Calculations on Ag2CuCoO4 in P2/m with r2SCAN+U shifted to the HSE06 gap yield a computed onset above band gap of 0.95 eV, an onset of direct absorption at 10 per μm of 2.43 eV, a direct absorption at 589 nm of 0.49 per μm and an efficiency of an ideal solar cell 0.5 μm thick by direct absorption of 11.4 %.
With r2SCAN+rVV10 shifted to the HSE06 gap, we obtain for BaOSrTe in P4/nmm a computed onset above band gap of 0.20 eV, an onset of direct absorption at 10 per μm of 3.44 eV, a direct absorption at 589 nm of 0.00 per μm and an efficiency of an ideal solar cell 0.5 μm thick by direct absorption of 8.9 %.
With r2SCAN+rVV10 shifted to the HSE06 gap, we obtain for Sc3Te6Y in P2_1/m a computed onset above band gap of 0.43 eV, an onset of direct absorption at 10 per μm of 1.84 eV, a direct absorption at 589 nm of 22 per μm and an efficiency of an ideal solar cell 0.5 μm thick by direct absorption of 17.1 %.
Calculations on AgO6Y3 in P-1 with r2SCAN shifted to the HSE06 gap yield a computed onset above band gap of 0.22 eV, an onset of direct absorption at 10 per μm of 3.03 eV, a direct absorption at 589 nm of 0.00 per μm and an efficiency of an ideal solar cell 0.5 μm thick by direct absorption of 8.2 %.
Calculations on O5OsTl4 in I4 with r2SCAN+rVV10 shifted to the HSE06 gap yield a computed onset above band gap of 0.07 eV, an onset of direct absorption at 10 per μm of 1.46 eV, a direct absorption at 589 nm of 13 per μm and an efficiency of an ideal solar cell 0.5 μm thick by direct absorption of 30.9 %.
With r2SCAN+rVV10 shifted to the HSE06 gap, we obtain for Cl6CuHgNa2 in P1 a computed onset above band gap of 0.02 eV, an onset of direct absorption at 10 per μm of 3.67 eV, a direct absorption at 589 nm of 0.00 per μm and an efficiency of an ideal solar cell 0.5 μm thick by direct absorption of 6.9 %.
Calculations on FrWF6 in C2/c with r2SCAN+U shifted to the HSE06 gap yield a computed onset above band gap of 3.90 eV, an onset of direct absorption at 10 per μm of 6.35 eV, a direct absorption at 589 nm of 0.00 per μm and an efficiency of an ideal solar cell 0.5 μm thick by direct absorption of 0.7 %.
Calculations on CrLi2S6Ti2 in C2/m with r2SCAN shifted to the HSE06 gap yield a computed onset above band gap of 0.34 eV, an onset of direct absorption at 10 per μm of 1.78 eV, a direct absorption at 589 nm of 15 per μm and an efficiency of an ideal solar cell 0.5 μm thick by direct absorption of 23.9 %.
With r2SCAN+U shifted to the HSE06 gap, we obtain for AgF6Ni2 in P-1 a computed onset above band gap of 0.18 eV, an onset of direct absorption at 10 per μm of 2.97 eV, a direct absorption at 589 nm of 1.1 per μm and an efficiency of an ideal solar cell 0.5 μm thick by direct absorption of 17.5 %.
Calculations on O6PbRh2Tl2 in C2/m with r2SCAN shifted to the HSE06 gap yield a computed onset above band gap of 0.18 eV, an onset of direct absorption at 10 per μm of 2.16 eV, a direct absorption at 589 nm of 3.1 per μm and an efficiency of an ideal solar cell 0.5 μm thick by direct absorption of 22.2 %.
With r2SCAN+rVV10 shifted to the HSE06 gap, we obtain for defect chalcopyrite mercury gallium telluride a computed onset above band gap of 0.06 eV, an onset of direct absorption at 10 per μm of 2.40 eV, a direct absorption at 589 nm of 4.1 per μm and an efficiency of an ideal solar cell 0.5 μm thick by direct absorption of 28.5 %.
Calculations on perovskite NdO3Rh in Pnma with r2SCAN shifted to the HSE06 gap (remark: 4f levels left out) yield a computed onset above band gap of 0.27 eV, an onset of direct absorption at 10 per μm of 2.82 eV, a direct absorption at 589 nm of 0.00 per μm and an efficiency of an ideal solar cell 0.5 μm thick by direct absorption of 11.2 %.
Calculations on Ca11Mn2N10 in Cm with r2SCAN shifted to the HSE06 gap yield a computed onset above band gap of 0.01 eV, an onset of direct absorption at 10 per μm of 3.34 eV, a direct absorption at 589 nm of 0.21 per μm and an efficiency of an ideal solar cell 0.5 μm thick by direct absorption of 23.9 %.
With r2SCAN+rVV10 shifted to the HSE06 gap, we obtain for S3SnSr2 in C2/c a computed onset above band gap of 0.08 eV, an onset of direct absorption at 10 per μm of 2.75 eV, a direct absorption at 589 nm of 0.00 per μm and an efficiency of an ideal solar cell 0.5 μm thick by direct absorption of 9.6 %.
Calculations on AgAsNi2O6 in R3 with r2SCAN+U shifted to the HSE06 gap yield a computed onset above band gap of 0.02 eV, an onset of direct absorption at 10 per μm of 1.25 eV, a direct absorption at 589 nm of 57 per μm and an efficiency of an ideal solar cell 0.5 μm thick by direct absorption of 32.6 %.
Calculations on Ag6BaTe4 in Cm with r2SCAN+rVV10 shifted to the HSE06 gap yield a computed onset above band gap of 0.11 eV, an onset of direct absorption at 10 per μm of 2.04 eV, a direct absorption at 589 nm of 12 per μm and an efficiency of an ideal solar cell 0.5 μm thick by direct absorption of 18.8 %.
With r2SCAN shifted to the HSE06 gap, we obtain for ordered NaIn0.75Ga0.25S2 in R-3m a computed onset above band gap of 0.78 eV, an onset of direct absorption at 10 per μm of 4.05 eV, a direct absorption at 589 nm of 0.00 per μm and an efficiency of an ideal solar cell 0.5 μm thick by direct absorption of 4.3 %.
With r2SCAN+rVV10 shifted to the HSE06 gap, we obtain for ordered CdTe0.5Se0.5 in I-42d a computed onset above band gap of 0.06 eV, an onset of direct absorption at 10 per μm of 2.81 eV, a direct absorption at 589 nm of 5.4 per μm and an efficiency of an ideal solar cell 0.5 μm thick by direct absorption of 29.9 %.
Calculations on As3BiSe6 in P2_1/m with r2SCAN+rVV10 shifted to the HSE06 gap yield a computed onset above band gap of 0.22 eV, an onset of direct absorption at 10 per μm of 1.71 eV, a direct absorption at 589 nm of 27 per μm and an efficiency of an ideal solar cell 0.5 μm thick by direct absorption of 25.1 %.
With r2SCAN+rVV10 shifted to the HSE06 gap, we obtain for Au2BaS3SeSn in P1 a computed onset above band gap of 1.04 eV, an onset of direct absorption at 10 per μm of 2.72 eV, a direct absorption at 589 nm of 0.20 per μm and an efficiency of an ideal solar cell 0.5 μm thick by direct absorption of 9.3 %.
With r2SCAN shifted to the HSE06 gap, we obtain for CsF6NaRu in P312 a computed onset above band gap of 0.02 eV, an onset of direct absorption at 10 per μm of 6.50 eV, a direct absorption at 589 nm of 0.00 per μm and an efficiency of an ideal solar cell 0.5 μm thick by direct absorption of 1.9 %.
Calculations on BiFPbS2 in P4/nmm with r2SCAN shifted to the HSE06 gap+SOC yield a computed onset above band gap of 0.00 eV, an onset of direct absorption at 10 per μm of 1.41 eV, a direct absorption at 589 nm of 50 per μm and an efficiency of an ideal solar cell 0.5 μm thick by direct absorption of 26.8 %.
With r2SCAN shifted to the HSE06 gap, we obtain for Ba2CrNpS6 in C2/m a computed onset above band gap of 0.27 eV, an onset of direct absorption at 10 per μm of 1.42 eV, a direct absorption at 589 nm of 18 per μm and an efficiency of an ideal solar cell 0.5 μm thick by direct absorption of 23.5 %.
Calculations on Na4Np3Se8Y in R-3m with r2SCAN+rVV10 shifted to the HSE06 gap yield a computed onset above band gap of 0.24 eV, an onset of direct absorption at 10 per μm of 2.20 eV, a direct absorption at 589 nm of 8.1 per μm and an efficiency of an ideal solar cell 0.5 μm thick by direct absorption of 23.7 %.
With r2SCAN shifted to the HSE06 gap, we obtain for Li3Sc3ZrSe8 in R-3m a computed onset above band gap of 0.23 eV, an onset of direct absorption at 10 per μm of 2.63 eV, a direct absorption at 589 nm of 1.8 per μm and an efficiency of an ideal solar cell 0.5 μm thick by direct absorption of 22.3 %.
With r2SCAN+rVV10 shifted to the HSE06 gap, we obtain for α-bismuth monoiodide a computed onset above band gap of 0.11 eV, an onset of direct absorption at 10 per μm of 1.99 eV, a direct absorption at 589 nm of 12 per μm and an efficiency of an ideal solar cell 0.5 μm thick by direct absorption of 28.1 %.
With r2SCAN shifted to the HSE06 gap+SOC, we obtain for BiBr6InSn in P-31c a computed onset above band gap of 0.20 eV, an onset of direct absorption at 10 per μm of 2.34 eV, a direct absorption at 589 nm of 5.1 per μm and an efficiency of an ideal solar cell 0.5 μm thick by direct absorption of 26.4 %.
Calculations on SrCa5Sb4 in C2/m with r2SCAN+rVV10 shifted to the HSE06 gap yield a computed onset above band gap of 0.61 eV, an onset of direct absorption at 10 per μm of 2.26 eV, a direct absorption at 589 nm of 7.4 per μm and an efficiency of an ideal solar cell 0.5 μm thick by direct absorption of 17.0 %.
Calculations on chromium nitride in Cmcm with r2SCAN shifted to the HSE06 gap yield a computed onset above band gap of 0.06 eV, an onset of direct absorption at 10 per μm of 2.57 eV, a direct absorption at 589 nm of 0.00 per μm and an efficiency of an ideal solar cell 0.5 μm thick by direct absorption of 12.1 %.
With r2SCAN+rVV10 shifted to the HSE06 gap, we obtain for ordered Rb0.5Na0.5GeAs in P3m1 a computed onset above band gap of 0.27 eV, an onset of direct absorption at 10 per μm of 2.11 eV, a direct absorption at 589 nm of 9.8 per μm and an efficiency of an ideal solar cell 0.5 μm thick by direct absorption of 21.7 %.
Calculations on francium oxide in R-3m with r2SCAN+rVV10 shifted to the HSE06 gap yield a computed onset above band gap of 0.66 eV, an onset of direct absorption at 10 per μm of 3.32 eV, a direct absorption at 589 nm of 0.00 per μm and an efficiency of an ideal solar cell 0.5 μm thick by direct absorption of 10.4 %.
With r2SCAN+rVV10 shifted to the HSE06 gap, we obtain for AuBaLaSe2Te in Cmcm a computed onset above band gap of 0.45 eV, an onset of direct absorption at 10 per μm of 2.87 eV, a direct absorption at 589 nm of 0.72 per μm and an efficiency of an ideal solar cell 0.5 μm thick by direct absorption of 17.3 %.